Calculated properties

Q: What does MS1 give for VInSbF6 in P3 (spins up-up-down)?
A: The largest on-site spin moment is 2.664 μB and the energy relative to the ferromagnetically initialized solution is -0.303 meV per V atom.

Q: What does RS-DDH give for Ag2CuF4 in Cmce (+0.5% biaxial strain in the (001) plane)?
A: The largest on-site spin moment is 0.785 μB.

Task: estimate the PBEsol result for trigonal TiMoTaO$_{6}$ in P-31c (under uniaxial strain of +3% in the [11-20] direction, other dimensions fixed).
Answer: largest on-site spin moment 2.159 μB, E$_{strain}$ 11.20 meV/atom and tension-positive uniaxial stress 11.12 GPa

Q: What does HSE06 give for Ba3SrRh2O9 in P-3m1?
A: The largest on-site spin moment is 1.190 μB.

Task: estimate the PBEsol+U result for triclinic Li$_{4}$MnVP$_{3}$O$_{12}$ in P1.
Answer: largest on-site spin moment 4.630 μB

Task: estimate the r2SCAN result for tetragonal K$_{2}$MnCl$_{4}$Br$_{2}$ in I4/mmm.
Answer: largest on-site spin moment 3.076 μB

Task: estimate the r2SCAN result for NdPd₂Pb₂ in I4/mmm (remark: not the ground state).
Answer: largest on-site spin moment 3.559 μB

Q: What does rVV10 give for MnRe2O8 in P-3m1 (+1.5% biaxial strain in the (0001) plane, other dimensions held) (remark: not the ground state)?
A: The largest on-site spin moment is 4.194 μB, the E$_{strain}$ is 2.248 meV/atom and the ⟨σ$_{∥}$⟩ (tension positive) is 1.422 GPa.

Q: What does PBEsol+SOC give for tetragonal GdBi$_{2}$O$_{4}$Cl in P4/mmm (-3% (001) biaxial strain)?
A: The largest on-site spin moment is 6.727 μB and the maximum magnitude of the site-projected orbital moment is 0.016 μB.

Q: What does r2SCAN give for tetragonal ZrVF$_{6}$ in I4/mmm?
A: The largest on-site spin moment is 2.650 μB.

Task: estimate the HSE06 result for hexagonal Gd2O3 in P-3m1 (+1.5% biaxial strain in the (10-10) plane, other dimensions held).
Answer: largest on-site spin moment 6.846 μB

Task: estimate the HSE06 result for orthorhombic Mo$_{3}$PbO$_{8}$ in Immm.
Answer: largest on-site spin moment 1.644 μB